Computed values

Within SevenNet-0 (machine-learned potential), BaIrCl6 (R-3m) is found to have a lowest optical phonon at the zone centre (negative if imaginary) of 27.60 cm⁻¹.
Within r2SCAN meta-GGA, MgCdSSe (Pmm2, #25) (under biaxial strain of +1.6% in the (010) plane) is found to have a lowest optical phonon at the zone centre (negative if imaginary) of 67.05 cm⁻¹, a mean lattice thermal conductivity at 300 K of 9.789 W/(m K) and a mean lattice thermal conductivity at 300 K with a single isotope of each element of 10.19 W/(m K).
GaGeTe (C2/m) (+1.5% uniaxial strain along [100]) was studied in rVV10 (remark: doubtful: it relaxed to a cell whose proportions differ from the given one's by over 8%), where its lowest optical phonon at the zone centre (negative if imaginary) equals 38.00 cm⁻¹.
Within HSE06 hybrid DFT, L12 TaRh3 (-2.4% [110] uniaxial strain) is found to have a lowest optical phonon at the zone centre (negative if imaginary) of 124.7 cm⁻¹.
Within r2SCAN meta-GGA, Zr3Pt6Fe2Co (C2/m) (remark: doubtful: the result may have an error that comes from the set-up or the analysis) is found to have a lowest optical phonon at the zone centre (negative if imaginary) of -262.9 cm⁻¹.
BaLiIn3 (I-4m2) was studied in r2SCAN meta-GGA, where its lowest optical phonon at the zone centre (negative if imaginary) equals 51.51 cm⁻¹.
Ag3AuSe2 (R32, #155) (+2% [11-20] uniaxial strain) was studied in DFT (PBEsol), where its lowest optical phonon at the zone centre (negative if imaginary) equals 54.45 cm⁻¹.
WPt2Cu (P4/mmm) (-1.5% biaxial strain in the (100) plane) was studied in PET-OMAD-S (machine-learned potential), where its lowest optical phonon at the zone centre (negative if imaginary) equals 102.1 cm⁻¹.
MgCd2HgSe4 (I-42m, #121) (under biaxial strain of +2.4% in the (001) plane) was studied in HSE06 hybrid DFT, where its lowest optical phonon at the zone centre (negative if imaginary) equals 39.91 cm⁻¹.
PbTe (lead(II) telluride) (P63/mmc, #194) (-0.8% [11-20] uniaxial strain) was studied in SevenNet-l3i5 (machine-learned potential), where its lowest optical phonon at the zone centre (negative if imaginary) equals 19.92 cm⁻¹.
MgZn4Se3Te2 (R3m, #160) was studied in DFT (PBEsol), where its lowest optical phonon at the zone centre (negative if imaginary) equals 25.66 cm⁻¹.
Within r2SCAN meta-GGA, La5Ag (P4/mmm) is found to have a lowest optical phonon at the zone centre (negative if imaginary) of 36.15 cm⁻¹.
cubic copper(I) nitride was studied in r2SCAN meta-GGA, where its lowest optical phonon at the zone centre (negative if imaginary) equals 93.03 cm⁻¹.
Within DFT (PBEsol), Sc3Pt2 (P-3m1) is found to have a lowest optical phonon at the zone centre (negative if imaginary) of 95.09 cm⁻¹.
Rb2AgRhH6 (P-3m1, #164) (-4.5% biaxial (0001) strain at constant perpendicular cell length) was studied in r2SCAN meta-GGA, where its lowest optical phonon at the zone centre (negative if imaginary) equals 36.50 cm⁻¹, its mean electronic relative permittivity equals 3.600, its long-wavelength refractive index (mean over directions) equals 1.897 and its birefringence (extraordinary less ordinary index) equals 0.394.
Within HISS, SbSO (I4/mmm, #139) (-2% [110] uniaxial strain) is found to have a lowest optical phonon at the zone centre (negative if imaginary) of -128.6 cm⁻¹.
Within PET-OMat-S (machine-learned potential), MgScIrPb (F-43m, #216) is found to have a lowest optical phonon at the zone centre (negative if imaginary) of 92.68 cm⁻¹.
Hf3BN2 (Immm, #71) was studied in r2SCAN meta-GGA, where its lowest optical phonon at the zone centre (negative if imaginary) equals 122.1 cm⁻¹.
Within r2SCAN+D3(BJ), W2Ti2S7Se (P3m1, #156) (under biaxial strain of -1.5% in the (0001) plane) is found to have a lowest optical phonon at the zone centre (negative if imaginary) of 15.34 cm⁻¹.
MoS3 (molybdenum trisulphide) (Imma, #74) (+2% biaxial (001) strain at constant perpendicular cell length) was studied in DFT (PBEsol), where its lowest optical phonon at the zone centre (negative if imaginary) equals -131.8 cm⁻¹.
Within Stillinger-Weber (force field), Cd2HgSe3 (Cc, #9) is found to have a lowest optical phonon at the zone centre (negative if imaginary) of 60.35 cm⁻¹.
Within DFT (PBEsol), Pd4S (tetrapalladium sulfide) (P-421c, #114) (+2% [110] uniaxial strain, lateral dimensions fixed) is found to have a lowest optical phonon at the zone centre (negative if imaginary) of 55.10 cm⁻¹.
PbTi2SnO6 (Amm2, #38) (under biaxial strain of +3.6% in the (001) plane) was studied in DFT (PBEsol), where its lowest optical phonon at the zone centre (negative if imaginary) equals 51.64 cm⁻¹.
full-Heusler Co2FeIn was studied in SevenNet-0 (machine-learned potential), where its lowest optical phonon at the zone centre (negative if imaginary) equals 153.0 cm⁻¹.
monoclinic hafnium molybdate (C2/c, #15) (-3% [100] uniaxial strain) was studied in r2SCAN meta-GGA, where its lowest optical phonon at the zone centre (negative if imaginary) equals 72.60 cm⁻¹.
TaMo5 (Cmmm, #65) (+2% biaxial (001) strain at constant perpendicular cell length) was studied in r2SCAN meta-GGA, where its lowest optical phonon at the zone centre (negative if imaginary) equals 149.6 cm⁻¹.
Within r2SCAN meta-GGA, MoAs2 (molybdenum diarsenide) (C2/m, #12) (+1.5% [001] uniaxial strain) is found to have a lowest optical phonon at the zone centre (negative if imaginary) of 138.7 cm⁻¹.
B2 nickel monoaluminide (+2% [110] uniaxial strain) was studied in r2SCAN meta-GGA, where its lowest optical phonon at the zone centre (negative if imaginary) equals 290.1 cm⁻¹.
SrPt3Zn2 (P6/mmm) was studied in DFT (PBEsol), where its lowest optical phonon at the zone centre (negative if imaginary) equals 53.35 cm⁻¹, its resistivity from phonons at 300 K (in the basal plane) equals 21.51 μΩ cm, its resistivity from phonons at 300 K (along c) equals 4.761 μΩ cm, its electron-phonon coupling constant λ equals 0.267 and its electrons' mean free path at 300 K equals 13.64 nm.
Rb5AuI4 (I4/mmm, #139) was studied in r2SCAN meta-GGA, where its lowest optical phonon at the zone centre (negative if imaginary) equals 13.73 cm⁻¹, its mean electronic relative permittivity equals 2.796, its long-wavelength refractive index (mean over directions) equals 1.672 and its birefringence (extraordinary less ordinary index) equals -0.006.
Within N12, LiTlS (P3m1, #156) is found to have a lowest optical phonon at the zone centre (negative if imaginary) of 94.60 cm⁻¹, a mean electronic relative permittivity of 6.661, a long-wavelength refractive index (mean over directions) of 2.581 and a birefringence (extraordinary less ordinary index) of 0.071.
ordered Hg0.5Zn0.5Te (R3m, #160) was studied in MACE-MPA-0 (machine-learned potential), where its lowest optical phonon at the zone centre (negative if imaginary) equals 22.36 cm⁻¹.